Q: What does B2GP-PLYP-D3(BJ)//ωB97X-D3(BJ) give for the gas-phase dissociative ionization e⁻ + IF7 → IF6⁺ + F + 2 e⁻ (remark: not checked against measurements)?
A: The thermochemical threshold energy at 0 K is 11.83 eV.

Q: What does CCSD(T)//ωB97X-D3(BJ) give for the gas-phase ion-pair formation e⁻ + In(dmp) → In⁻ + dmp⁺ (rearranged) + e⁻ (dmp: 3-dimethylaminopropyl) (remark: not checked against measurements; an atom's spin-orbit lowering may be too small)?
A: The thermochemical threshold energy at 0 K is 7.15 eV.

Task: estimate the r2SCAN-D4//ωB97X-D3(BJ) result for the gas-phase electron-impact dissociative ionization e + GeCl(OH)2 → GeCl(OH)⁺ + OH + 2e (remark: not checked against measurements).
Answer: thermochemical threshold energy at 0 K 12.03 eV

Task: estimate the B2GP-PLYP-D3(BJ)//ωB97X-D3(BJ) result for the gas-phase dissociative electron attachment e⁻ + InCl2I → InClI + Cl⁻ (remark: not checked against measurements).
Answer: thermochemical threshold energy at 0 K 0.04 eV

Task: estimate the B2GP-PLYP-D3(BJ)//ωB97X-D3(BJ) result for the gas-phase dissociative ionization e⁻ + SbH2(OEt) → SbH(OEt)⁺ + H + 2 e⁻ (remark: not checked against measurements).
Answer: thermochemical threshold energy at 0 K 10.18 eV

Q: What does ωB97M-V//ωB97X-D3(BJ) give for the gas-phase dissociative electron attachment e⁻ + HfClBr → HfBr⁻ + Cl (remark: not checked against measurements; spin-contaminated)?
A: The thermochemical threshold energy at 0 K is 4.75 eV.

Q: What does CCSD(T)//ωB97X-D3(BJ) give for dissociative electron attachment to gas-phase SiHCl2I yielding SiCl2I⁻ + H (remark: not checked against measurements)?
A: The thermochemical threshold energy at 0 K is 0.73 eV.

Q: What does PBE0-D3(BJ)//ωB97X-D3(BJ) give for the gas-phase ion-pair formation e⁻ + InMe2(NMe3) → InMe2⁻ + NMe3⁺ + e⁻ (remark: not checked against measurements)?
A: The thermochemical threshold energy at 0 K is 7.04 eV.